DFT results

Task: estimate the HSE06 result for CsTlCl2 (No. 6).
Answer: calculated direct gap Eg^dir 4.02 eV

Q: What does HSE06 give for Mg7HgTa4O18 (P3)?
A: The calculated direct gap Eg^dir is 4.86 eV.

Task: estimate the HSE06 result for BaSmO(BO3) (P-6m2) (remark: 4f levels left out).
Answer: calculated direct gap Eg^dir 5.04 eV

Q: What does r2SCAN give for Sr(N3)2 (No. 12)?
A: The calculated direct gap Eg^dir is 3.81 eV.

Task: estimate the HSE06 result for Ge2PoI2 (No. 160).
Answer: calculated direct gap Eg^dir 1.02 eV

Q: What does HSE06 give for Na2CaZrO4 (P1)?
A: The calculated direct gap Eg^dir is 5.16 eV.

Task: estimate the HSE06 result for Ba2TeI2 (No. 166).
Answer: calculated direct gap Eg^dir 3.74 eV

Task: estimate the r2SCAN result for K2NbO3(OH) (No. 13).
Answer: calculated direct gap Eg^dir 2.80 eV

Task: estimate the HSE06 result for CaGa2O2Se2 (No. 164).
Answer: calculated direct gap Eg^dir 3.43 eV

Task: estimate the HSE06 result for Ca(N3)2 (C2/c).
Answer: calculated direct gap Eg^dir 5.06 eV

Q: What does HSE06+D3 give for BaSnSb2Te5 (No. 156)?
A: The calculated direct gap Eg^dir is 0.62 eV, the density is 6.46 g/cm³ and the E_compound − E_competing phases is 74 meV atom⁻¹.

Task: estimate the HSE06 result for Zr2NbO2N3 (No. 63).
Answer: calculated direct gap Eg^dir 2.44 eV

Task: estimate the HSE06 result for LiRhF4 (No. 109).
Answer: calculated direct gap Eg^dir 3.79 eV

Q: What does vdW-DF-cx give for As2Te2Se (No. 166)?
A: The calculated direct gap Eg^dir is 0.24 eV.

Task: estimate the HSE06 result for SnCN2 (R-3m).
Answer: calculated direct gap Eg^dir 2.30 eV and calculated fundamental gap including spin–orbit effects 1.01 eV

Q: What does HSE06 give for P8S3 (No. 146)?
A: The calculated direct gap Eg^dir is 2.69 eV.

Task: estimate the r²SCAN+rVV10 result for BaNH (No. 107).
Answer: calculated direct gap Eg^dir 1.95 eV

Task: estimate the HSE06 result for BiSbSeS2 (No. 160).
Answer: calculated direct gap Eg^dir 1.12 eV

Q: What does HSE06 give for NaSbF6 (No. 148)?
A: The calculated direct gap Eg^dir is 7.81 eV.

Task: estimate the HSE06 result for InTeCl (No. 12).
Answer: calculated direct gap Eg^dir 1.70 eV

Q: What does r2SCAN give for DyWB4 (No. 55) (remark: 4f levels left out)?
A: The calculated direct gap Eg^dir is 0.42 eV.

Task: estimate the HSE06 result for La2Cu2O2SeS (No. 99).
Answer: calculated direct gap Eg^dir 2.82 eV, density 6.45 g/cm³ and E_compound − E_competing phases 1 meV atom⁻¹

Q: What does HSE06 give for Hf2TiS6 (No. 162)?
A: The calculated direct gap Eg^dir is 2.03 eV.

Q: What does HSE06 give for LuCl3 (No. 12)?
A: The calculated direct gap Eg^dir is 6.27 eV.

Task: estimate the r²SCAN+rVV10 result for RbAuSe (No. 63).
Answer: calculated direct gap Eg^dir 2.42 eV

Task: estimate the r2SCAN result for Sb2(AsO4)(PO4) (P21/m).
Answer: calculated direct gap Eg^dir 4.30 eV

Task: estimate the HSE06 result for K2HgSnSe4 (No. 121).
Answer: calculated direct gap Eg^dir 2.47 eV

Task: estimate the HSE06 result for ThRhBi (No. 186).
Answer: calculated direct gap Eg^dir 0.25 eV

Task: estimate the HSE06+D3 result for Sn2TeBr2 (No. 166).
Answer: calculated direct gap Eg^dir 1.51 eV and density 5.44 g/cm³

Task: estimate the HSE06 result for Tl2Ge2Te3 (No. 5).
Answer: calculated direct gap Eg^dir 0.91 eV

Q: What does HSE06 give for BaCu2S2 (No. 164)?
A: The calculated direct gap Eg^dir is 1.98 eV.
Experiment gives BaCu2S2 (α, Pnma) a band gap of 2.3 eV.

Task: estimate the r2SCAN result for NaLaMgWO6 (No. 146).
Answer: calculated direct gap Eg^dir 3.54 eV